First-principles data

r²SCAN+U gives Cu5O4 in #65 a maximum local magnetic moment of 0.62 μ_B and an energy advantage of parallel spin alignment over the best alternative arrangement of -38 meV per magnetic atom.

r²SCAN+rVV10 predicts that CuAg2SbO4 in #65 has a maximum local magnetic moment of 0.31 μ_B, a saturation magnetization of 0.00 T, an abs((N_↑ − N_↓)/(N_↑ + N_↓)) at EF of 0.00 % and an energy advantage of parallel spin alignment over the best alternative arrangement of -4 meV per magnetic atom.

r²SCAN+U+rVV10 predicts that CoSnWO6 in P42nm has a maximum local magnetic moment of 2.60 μ_B, a saturation magnetization of 0.00 T and an energy advantage of parallel spin alignment over the best alternative arrangement of -2 meV per magnetic atom.

DFT (r2SCAN) predicts that Cr2Co4P3 in Pnma has a maximum local magnetic moment of 2.73 μ_B and an energy advantage of parallel spin alignment over the best alternative arrangement of -30 meV per magnetic atom.

r²SCAN+U gives VCo2O5 in #58 a maximum local magnetic moment of 2.41 μ_B, a saturation magnetization of 0.57 T and an energy advantage of parallel spin alignment over the best alternative arrangement of 1 meV per magnetic atom.

r²SCAN+rVV10 gives MnSb2Se5 in P21/c (remark: the magnetic order is undecided) a maximum local magnetic moment of 3.69 μ_B, a saturation magnetization of 0.19 T, an abs((N_↑ − N_↓)/(N_↑ + N_↓)) at EF of 41 % and an energy advantage of parallel spin alignment over the best alternative arrangement of 2 meV per magnetic atom.

DFT (r2SCAN) predicts that CuFeC in #2 has a maximum local magnetic moment of 2.82 μ_B and an abs((N_↑ − N_↓)/(N_↑ + N_↓)) at EF of 48 %.

r²SCAN+U gives TiTcO4 in P-421m a maximum local magnetic moment of 1.59 μ_B, a saturation magnetization of 0.00 T and an energy advantage of parallel spin alignment over the best alternative arrangement of -106 meV per magnetic atom.